Calculated properties

Calculations on Hf2ZrO6 (P21/c) with hybrid DFT (HSE06) yield a formation energy of -3.62 eV per atom.
Calculations on Pd2Te3 (R-3c) with DFT (r2SCAN) yield a formation energy of -0.30 eV per atom.
With r²SCAN+D4, we obtain for GaSiTe (R-3m) a formation energy of -0.25 eV per atom.
Calculations on K3VO4 (Pnma) with DFT (r2SCAN) yield a formation energy of -2.37 eV per atom.
With r²SCAN+rVV10, we obtain for InAs5O9 (P-3) a formation energy of -1.28 eV per atom.
Calculations on NiCo7Sn11Sb2Te11 (P-1) with DFT (r2SCAN) yield a formation energy of -0.13 eV per atom.
Calculations on K4W4O13 (P4/mmm) with DFT (r2SCAN) yield a formation energy of -2.35 eV per atom.
With DFT (r2SCAN), we obtain for FePtP6 (C2/m) a formation energy of -0.51 eV per atom.
With DFT (r2SCAN), we obtain for In2Zr6C3S6 (R-3) a formation energy of -1.31 eV per atom.
With r²SCAN+rVV10, we obtain for LiMg2InTe4 (I-42m) a formation energy of -0.88 eV per atom.
With r²SCAN+rVV10, we obtain for Ga3AlSe6 (C2/m) a formation energy of -0.71 eV per atom.
With DFT (r2SCAN), we obtain for Ga4C3 (R-3m) a formation energy of 0.46 eV per atom.